1T-ZrS2 monolayer, free-standing, with adjacent upper-face and lower-face S vacancies at minimum separation and one Pb atom | RPBE on r2SCAN+rVV10 geometries (remark: the same calculation in r2SCAN+rVV10 missed its lab check; may not be converged; the empty opening is metastable) | ETS (through-sheet penetration, free atom = 0) -0.62 eV | energy at the through-sheet saddle point with respect to an adatom on the defect-free sheet 1.38 eV
1T-ZrS2 monolayer, free-standing, with adjacent upper-face and lower-face S vacancies at minimum separation and one Na atom | HSE06+rVV10 on r2SCAN+rVV10 geometries (remark: the same calculation in r2SCAN+rVV10 missed its lab check; the empty opening is metastable) | ETS (through-sheet penetration, free atom = 0) -0.35 eV | energy at the through-sheet saddle point with respect to an adatom on the defect-free sheet 2.10 eV
1T-SnS2 monolayer, free-standing, with adjacent upper-face and lower-face S vacancies at minimum separation and one Hf atom | r2SCAN+rVV10 (remark: this method missed its lab check) | ETS (through-sheet penetration, free atom = 0) -6.15 eV | energy at the through-sheet saddle point with respect to bulk hafnium 0.54 eV | energy at the through-sheet saddle point with respect to an adatom on the defect-free sheet 0.46 eV
one K atom on free-standing monolayer h-BN with a six-atom hole (one ring) | rev-vdW-DF2 on r2SCAN+rVV10 geometries (remark: the same calculation in r2SCAN+rVV10 missed its lab check; the saddle is unconfirmed) | ETS (through-sheet penetration, free atom = 0) -3.00 eV | energy at the through-sheet saddle point with respect to an adatom on the defect-free sheet -2.78 eV
Ti on free-standing 1L h-BN with an H-passivated single-ring hexavacancy, one H on each of its 6 edge atoms | HSE06+rVV10 on r2SCAN+rVV10 geometries (remark: the same calculation in r2SCAN+rVV10 missed its lab check; an electronic state is unsure) | ETS (through-sheet penetration, free atom = 0) -0.02 eV | energy at the through-sheet saddle point with respect to an adatom on the defect-free sheet 0.67 eV
single Ir adatom on freestanding graphene with a four-atom hole (one C and its three neighbours) passivated by one H per rim atom (6 rim atoms) | r2SCAN+rVV10 (remark: this method missed its lab check) | ETS (through-sheet penetration, free atom = 0) -1.69 eV | energy at the through-sheet saddle point with respect to bulk iridium 5.89 eV | energy at the through-sheet saddle point with respect to an adatom on the defect-free sheet -0.50 eV
one W atom on suspended single-layer 1H-MoSe2 with one O substituting for Se on the upper side | RPBE on r2SCAN+rVV10 geometries (remark: the same calculation in r2SCAN+rVV10 missed its lab check; the top is a crossing of two electronic states) | ETS (through-sheet penetration, free atom = 0) -0.93 eV | energy at the through-sheet saddle point with respect to an adatom on the defect-free sheet 0.04 eV
one S atom on free-standing monolayer h-BN with a divacancy | HSE06-D3(BJ) on r2SCAN+rVV10 geometries (remark: r2SCAN+rVV10 missed the one such barrier measured; bonds of the sheet break open; the top is no saddle, but the path's highest minimum; partly strain, at r2SCAN+rVV10's lattice constant) | relative energy ΔE at the permeation TS (vs. free atom) -6.88 eV | energy relative to an adatom on the pristine sheet (at the transition state for passing through) -6.11 eV
one Ir atom on a free-standing pristine HfS2 monolayer with the octahedral 1T structure | HSE06+rVV10 on r2SCAN+rVV10 geometries (remark: the same calculation in r2SCAN+rVV10 missed its lab check; may not be converged) | ETS (through-sheet penetration, free atom = 0) -2.46 eV
individual Au atom on free-standing graphene with a pore-6 defect (six atoms of one ring removed) and 6 O substitutionals on the rim sites | rev-vdW-DF2 on r2SCAN+rVV10 geometries (remark: the same calculation in r2SCAN+rVV10 missed its lab check; the saddle is unconfirmed) | ETS (through-sheet penetration, free atom = 0) 0.08 eV | energy at the through-sheet saddle point with respect to an adatom on the defect-free sheet 0.45 eV
one Cr atom on free-standing graphene with a four-atom hole (one C and its three neighbours) whose 6 rim atoms each carry one H | r2SCAN+rVV10 (remark: this method missed its lab check; a lower path may be missing; may not be converged) | ETS (through-sheet penetration, free atom = 0) -1.03 eV | energy at the through-sheet saddle point with respect to bulk chromium 2.71 eV | energy at the through-sheet saddle point with respect to an adatom on the defect-free sheet -0.62 eV
one Au atom on free-standing monolayer 1T-PtSe2 with one Pt vacancy | r2SCAN+rVV10 (remark: this method missed its lab check) | ETS (through-sheet penetration, free atom = 0) -1.63 eV | energy at the through-sheet saddle point with respect to bulk gold 2.19 eV | energy at the through-sheet saddle point with respect to an adatom on the defect-free sheet -0.09 eV